CH2N on the mixed silicon/titanium-terminated Ti5Si3 (0001) surface by RPBE//rev-vdW-DF2 (remark: the same calculation in rev-vdW-DF2 missed its lab check; the program warned about an electronic state) -> formation energy relative to CH4(g), NH3(g) and H2(g) 0.25 eV
O adatom on Si-precovered tetragonal WSi2(112) (Si termination plus 16.9 Si adatoms/nm²), 1.24 nm² surface supercell by rev-vdW-DF2 (remark: this method missed its lab check on clean surfaces; the surface itself rearranges; the layer rearranges into a lower form than its reference; the layer has a lower arrangement that the search missed) -> ΔEf [H2O(g)/H2(g) reference] -1.62 eV
nickel disilicide in No. 225, V_Ni× by optB86b-vdW on r2SCAN geometries (remark: not checked against measurements) -> formation energy relative to bulk Ni 2.18 eV
CH2CH2NH2 on the mixed cobalt/silicon-terminated CoSi2 (110) surface by rev-vdW-DF2 (remark: this method missed its lab check) -> formation energy relative to CH4(g), NH3(g) and H2(g) 0.57 eV
HCO adsorbed on Ru(0001) precovered with 2.9 tmm per nm², 1.02 nm² cell, tmm: trimethylenemethane by rev-vdW-DF2 (remark: this method missed its lab check on clean surfaces; an adsorbed state may be short-lived) -> formation energy relative to CH4(g), H2O(g) and H2(g) 1.41 eV, change in adsorption energy relative to the clean surface (positive = weaker binding) 0.27 eV
CF3CO adsorbed on Ir(111) already carrying 2.9 I adatoms per square nanometre, 1.03 nm² surface supercell by optB88-vdW//rev-vdW-DF2 (remark: the same calculation in rev-vdW-DF2 missed its lab check on clean surfaces) -> ΔEf [H2O(g)/CH4(g)/HF(g)/H2(g) reference] 3.41 eV, change in adsorption energy relative to the clean surface (positive = weaker binding) -0.08 eV
In_P point defect near the interface of a coherent In0.5Ga0.5As epilayer on InP(001), 5.2 Å into the InP from interface 1, at a site bonded to 4 In, Fermi level at the VBM of In0.5Ga0.5As, against tetragonal In and black P by HISS (remark: one site in one model; a hybrid's energy for a metal is a doubtful reference; not checked against measurements) -> E_f (q = +1) 2.80 eV, E_f (q = 0) 3.05 eV, E_f (q = -1) 3.65 eV, E_f (q = -2) 4.68 eV
an O vacancy near the interface of Al2O3/SiO2 on Si(001), 0.9 Å into the amorphous SiO2 from interface 4, the lower (001) face of Si against SiO2, at a site bonded to 2 Si, Fermi level at the VBM of Si, against O2 molecules by HSE06 (remark: one site in one model; includes a wider rearrangement of the stack; not checked against measurements) -> E_f (q = +2) 6.73 eV
O_i near the SiO2/Al0.25Ga0.75N interface, both polar faces of Al0.25Ga0.75N, 5.1 Å into the Al0.25Ga0.75N from interface 2, the N face, (000-1), of Al0.25Ga0.75N against SiO2, bonded to 2 Al + 2 Ga at charge +2, bonded to 3 Al at charge -2, Fermi level at the VBM of Al0.25Ga0.75N, against O2 molecules by HSE06 (remark: one site in one model; not converged with the cell's size; not checked against measurements) -> E_f (q = -2) 6.23 eV
Hf(MeCp)2(CH3) adsorbed on Hf/N-terminated HfN(100) by rev-vdW-DF2 (remark: this method missed its lab check) -> formation energy, ΔE_form, using solid Hf, CH4 gas and H2 gas as references 9.99 eV
CH3CHCH2N(CH3)CH3 adsorbed on Al/Cu-terminated θ-CuAl2(101) by r2SCAN+rVV10//rev-vdW-DF2 (remark: the same calculation in rev-vdW-DF2 missed its lab check) -> formation energy relative to CH4(g), NH3(g) and H2(g) 3.74 eV
near-interfacial C_i defect in an a-HfO2/a-InGaZn4O7 stack, 1.7 Å into the amorphous InGaZn4O7 from interface 2, bonded to 3 O at charge +4, bonded to 2 O + 1 Zn at charge +2, Fermi level at the VBM of amorphous InGaZn4O7, against graphite by r²SCAN (remark: one site in one model; not checked against measurements) -> E_f (q = +2) -1.06 eV
Mo replacing Al near the interface of amorphous Al2O3 on a single MoS2 layer, 2.9 Å into the amorphous Al2O3 from interface 1, at a site bonded to 4 O, Fermi level at the VBM of monolayer MoS2, against bcc Mo and fcc Al by HSE06+D3(BJ) (remark: one site in one model; a hybrid's energy for a metal is a doubtful reference; not checked against measurements) -> E_f (q = +3) 1.24 eV, E_f (q = +2) 1.16 eV
near-interface V_O in a HfO2/SiO2/Si(001) heterostructure, 0.9 Å into the amorphous HfO2 from interface 3, the second interface of SiO2 with HfO2, at a site bonded to 2 Hf + 1 Si, Fermi level at the VBM of Si, against O2 molecules by HSE06 (remark: one site in one model; includes a wider rearrangement of the stack; its rebonding leaves an atom further out short of a bond; not converged with the cell's size; a lower structure may be missing; not checked against measurements) -> E_f (q = +2) 4.42 eV
an O vacancy near the interface of amorphous HfO2 on amorphous Al2O3, 1.9 Å into the amorphous HfO2 from interface 1, at a site bonded to 3 Hf, Fermi level at the VBM of amorphous HfO2, against O2 molecules by HSE06 (remark: one site in one model; the defect moves or rebonds away from this site; a lower structure may be missing; not checked against measurements) -> E_f (q = +2) -3.01 eV
acac adsorbed on Al/Ru-terminated RuAl(110), acac: acetylacetonate by rev-vdW-DF2 (remark: this method missed its lab check) -> formation energy relative to CH4(g), H2O(g) and H2(g) 3.37 eV
gallium on the arsenic site near the HfO2/GaAs(110) interface, 3.1 Å into the GaAs from interface 1, the upper (110) face of GaAs against HfO2, at a site bonded to 4 Ga, Fermi level at the VBM of GaAs, against α-Ga and grey As by HSE06 (remark: one site in one model; includes a wider rearrangement of the stack; not converged with the cell's size; a hybrid's energy for a metal is a doubtful reference; not checked against measurements) -> E_f (q = +2) 1.75 eV
interstitial O near the interface of monoclinic HfO2(001) on amorphous SiO2, 2.1 Å into the monoclinic HfO2 from interface 1, bonded to 1 O at charge +2, bonded to 1 Hf + 2 Si at charge -2, Fermi level at the VBM of monoclinic HfO2, against O2 molecules by HSE06 (remark: one site in one model; not checked against measurements) -> E_f (q = -1) 3.40 eV
a Ge vacancy near the interface of SiO2 on Si0.5Ge0.5(001) strained to Si, 9.0 Å into the Si0.5Ge0.5 from interface 2, at a site bonded to 2 Ge + 2 Si, Fermi level at the VBM of Si0.5Ge0.5, against Ge by HISS (remark: one site in one model; a nearby site is lower; a lower state of another sort isn't counted; not converged with the cell's size; not checked against measurements) -> E_f (q = -2) 5.12 eV
SiH2CH3/CoSi(100) adsorption system (Co/Si-terminated, 3.4 CH2CHCH2/nm² preadsorbed), 1.17 nm² surface supercell by r2SCAN+rVV10//rev-vdW-DF2 (remark: the same calculation in rev-vdW-DF2 missed its lab check on clean surfaces; the layer rearranges into a higher form than its reference, and a lower one may exist; the slab's lower magnetic state isn't used) -> formation energy relative to CH4(g), SiH4(g) and H2(g) -0.47 eV, change in adsorption energy relative to the clean surface (positive = weaker binding) 0.78 eV
V_Si defect in the near-interface region of SiO2-on-Si0.75Ge0.25(110) with Si0.75Ge0.25 pseudomorphically strained to Si, in Si0.75Ge0.25, 2.6 Å off interface 2, site with 2 Ge and 2 Si bonds, EF − E_VBM(Si0.75Ge0.25) = 0, Si as reservoir by HSE06 (remark: one site in one model; not checked against measurements) -> E_f (q = -1) 4.01 eV, E_f (q = -2) 4.87 eV
oxygen vacancy (V_O) in amorphous indium tin oxide with In:Sn = 9:1, mean over sites, EF = E_CBM, vs. ½O2 by r²SCAN (remark: a learned potential made the glass; not checked against measurements; some of its traps are shallow in r2SCAN, and may ionise in a larger cell; at some sites another trap is over 1 eV lower) -> E_f (q = 0) 3.82 eV
SiFCH3 adsorbed on Pt(111) by rev-vdW-DF2 (remark: this method missed its lab check) -> ΔEf [CH4(g)/SiH4(g)/HF(g)/H2(g) reference] -3.11 eV
Ni(dmap) adsorbed on Al-terminated Ni2Al3(10-11), dmap: 1-dimethylamino-2-propoxide by rev-vdW-DF2 (remark: this method missed its lab check) -> formation energy (reference states: Ni(s), CH4(g), H2O(g), NH3(g), H2(g)) 1.63 eV